Sr4RhPt (C2/c, No. 15), (001)-oriented surface, thickness t = 11.1 Å by DFT (r2SCAN) → average nearest-neighbour interatomic distance 2.965 Å, extent of the slab's atomic coordinates along the surface normal 9.884 Å, shortest interatomic distance 2.764 Å
CaBiS2Br (C2/m), (100) surface, 13.2 Å film by hybrid DFT (HSE06) → average nearest-neighbour interatomic distance 2.661 Å, extent of the slab's atomic coordinates along the surface normal 11.62 Å, shortest interatomic distance 2.448 Å
Co3Pt4Ni2 (C2/m, No. 12), (001)-oriented surface, thickness t = 15.0 Å by DFT (r2SCAN) → average nearest-neighbour interatomic distance 2.533 Å, extent of the slab's atomic coordinates along the surface normal 13.90 Å, shortest interatomic distance 2.476 Å
TiRuSi (Pnma, No. 62), (100)-oriented surface, thickness t = 12.1 Å by DFT (r2SCAN) → average nearest-neighbour interatomic distance 2.443 Å, extent of the slab's atomic coordinates along the surface normal 12.16 Å, shortest interatomic distance 2.340 Å
Fe3Pt2Ni5 (P4/mmm), (110) surface, 5.5 Å film by DFT-PBEsol → average nearest-neighbour interatomic distance 2.440 Å, extent of the slab's atomic coordinates along the surface normal 3.808 Å, shortest interatomic distance 2.386 Å
ThP2S6 (P42/m), (100) surface, 13.9 Å film by DFT (r2SCAN) → average nearest-neighbour interatomic distance 2.112 Å, extent of the slab's atomic coordinates along the surface normal 11.94 Å, shortest interatomic distance 2.009 Å
SrCuGe (P-6m2, No. 187), (11-20)-oriented surface, thickness t = 12.5 Å by DFT (r2SCAN) → average nearest-neighbour interatomic distance 2.650 Å, extent of the slab's atomic coordinates along the surface normal 10.55 Å, shortest interatomic distance 2.331 Å
TaPd (P4/mmm, No. 123), (110)-oriented surface, thickness t = 9.8 Å by DFT (r2SCAN) → average nearest-neighbour interatomic distance 2.748 Å, extent of the slab's atomic coordinates along the surface normal 7.783 Å, shortest interatomic distance 2.720 Å
Ba2Ca3Ag2 (C2/m, No. 12), (001)-oriented surface, thickness t = 8.8 Å by DFT (r2SCAN) → average nearest-neighbour interatomic distance 3.214 Å, extent of the slab's atomic coordinates along the surface normal 7.751 Å, shortest interatomic distance 3.077 Å
SrPtAuAl5 (Imm2, No. 44), (100)-oriented surface, thickness t = 8.2 Å by DFT (r2SCAN) → average nearest-neighbour interatomic distance 2.593 Å, extent of the slab's atomic coordinates along the surface normal 6.293 Å, shortest interatomic distance 2.389 Å
Y3CuO (Cmcm, No. 63), (100)-oriented surface, thickness t = 7.1 Å by DFT (r2SCAN) → average nearest-neighbour interatomic distance 2.422 Å, extent of the slab's atomic coordinates along the surface normal 5.369 Å, shortest interatomic distance 2.259 Å
Mg2Zn3Al2 (C2/m, No. 12), (100)-oriented surface, thickness t = 9.1 Å by DFT (r2SCAN) → average nearest-neighbour interatomic distance 2.602 Å, extent of the slab's atomic coordinates along the surface normal 7.235 Å, shortest interatomic distance 2.465 Å
HfTiSnS6 (R3), sheet, 1 layer by rVV10 → average nearest-neighbour interatomic distance 2.486 Å, vertical distance between the top and bottom atoms 2.910 Å, a-axis lattice constant 6.288 Å
BaMgGa3, (100)-cut slab, thickness ≈ 14 Å, Al substituted for the outermost Ga by DFT-PBEsol → average nearest-neighbour interatomic distance 2.811 Å, vertical distance between the top and bottom atoms 11.71 Å, minimum distance d_min from a substitution site to any atom in the rest of the slab 2.616 Å
WPd8 (I4/mmm), (110) surface, 17.4 Å film by DFT (r2SCAN) → average nearest-neighbour interatomic distance 2.685 Å, extent of the slab's atomic coordinates along the surface normal 15.52 Å, shortest interatomic distance 2.649 Å
PtNi2Cu3 (P-6m2), (11-20) surface, 5.2 Å film by DFT (r2SCAN) → average nearest-neighbour interatomic distance 2.406 Å, extent of the slab's atomic coordinates along the surface normal 4.158 Å, shortest interatomic distance 2.296 Å
La3PtTe2 (I4/mmm, No. 139), (100)-oriented surface, thickness t = 8.9 Å by DFT (r2SCAN) → average nearest-neighbour interatomic distance 2.987 Å, extent of the slab's atomic coordinates along the surface normal 7.516 Å, shortest interatomic distance 2.727 Å
Nb4VSn2 (R-3m, No. 166), (0001)-oriented surface, thickness t = 13.1 Å by DFT (r2SCAN) → average nearest-neighbour interatomic distance 2.668 Å, extent of the slab's atomic coordinates along the surface normal 11.88 Å, shortest interatomic distance 2.438 Å
Ca4S3 (R-3m, No. 166), (10-11)-oriented surface, thickness t = 6.8 Å by DFT (r2SCAN) → average nearest-neighbour interatomic distance 2.646 Å, extent of the slab's atomic coordinates along the surface normal 6.336 Å, shortest interatomic distance 2.563 Å
AsSe2 (C2/m, No. 12), ultrathin sheet, 1 monolayer by HSE06+D3 → average nearest-neighbour interatomic distance 2.355 Å, vertical distance between the top and bottom atoms 3.053 Å, a-axis lattice constant 3.844 Å, unit cell dimension b 14.99 Å
YGa3Al2 (P-3m1), (10-10) surface, 7.8 Å film by DFT (r2SCAN) → average nearest-neighbour interatomic distance 2.668 Å, extent of the slab's atomic coordinates along the surface normal 6.892 Å, shortest interatomic distance 2.560 Å
NbCoGe (F-43m, No. 216), (110)-oriented surface, thickness t = 10.0 Å by DFT (r2SCAN) → average nearest-neighbour interatomic distance 2.380 Å, extent of the slab's atomic coordinates along the surface normal 8.064 Å, shortest interatomic distance 2.329 Å
NaCNS (Pnma, No. 62), (010)-oriented surface, thickness t = 10.0 Å by hybrid DFT (HSE06) → average nearest-neighbour interatomic distance 1.595 Å, extent of the slab's atomic coordinates along the surface normal 8.664 Å, shortest interatomic distance 1.170 Å
Ti3Ga (Pmmn, No. 59), (100)-oriented surface, thickness t = 9.2 Å by DFT (r2SCAN) → average nearest-neighbour interatomic distance 2.690 Å, extent of the slab's atomic coordinates along the surface normal 6.938 Å, shortest interatomic distance 2.582 Å
SrPdNiZn (R3m, No. 160), (11-20)-oriented surface, thickness t = 6.4 Å by DFT (r2SCAN) → average nearest-neighbour interatomic distance 2.560 Å, extent of the slab's atomic coordinates along the surface normal 4.474 Å, shortest interatomic distance 2.395 Å
TaFe4Al3 (P4/mmm, No. 123), (110)-oriented surface, thickness t = 6.2 Å by DFT (r2SCAN) → average nearest-neighbour interatomic distance 2.507 Å, extent of the slab's atomic coordinates along the surface normal 4.681 Å, shortest interatomic distance 2.461 Å
Cs2PbCl2Br2 (I4/mmm, No. 139), (001)-oriented surface, thickness t = 8.9 Å by hybrid DFT (HSE06) → average nearest-neighbour interatomic distance 3.157 Å, extent of the slab's atomic coordinates along the surface normal 6.011 Å, shortest interatomic distance 2.841 Å
BaPd2Sb2, (100)-cut slab, thickness ≈ 7 Å, Ni substituted for the outermost Pd by DFT-PBEsol → average nearest-neighbour interatomic distance 2.707 Å, vertical distance between the top and bottom atoms 4.936 Å, minimum distance d_min from a substitution site to any atom in the rest of the slab 2.474 Å
ScIn2N3 (P3m1), (11-20) surface, 7.0 Å film by DFT (r2SCAN) → average nearest-neighbour interatomic distance 2.074 Å, extent of the slab's atomic coordinates along the surface normal 5.444 Å, shortest interatomic distance 1.992 Å
Ti2VSi2Ge (Cmmm, No. 65), (010)-oriented surface, thickness t = 10.7 Å by DFT (r2SCAN) → average nearest-neighbour interatomic distance 2.558 Å, extent of the slab's atomic coordinates along the surface normal 8.995 Å, shortest interatomic distance 2.503 Å
CuSbS2 (C2/c, No. 15), (110)-oriented surface, thickness t = 9.8 Å by DFT-PBEsol → average nearest-neighbour interatomic distance 2.299 Å, extent of the slab's atomic coordinates along the surface normal 7.957 Å, shortest interatomic distance 2.186 Å
CrTiHfN3 (P3m1, No. 156), (11-20)-oriented surface, thickness t = 9.2 Å by DFT-PBEsol (remark: not the ground state) → average nearest-neighbour interatomic distance 2.026 Å, extent of the slab's atomic coordinates along the surface normal 7.748 Å, shortest interatomic distance 1.910 Å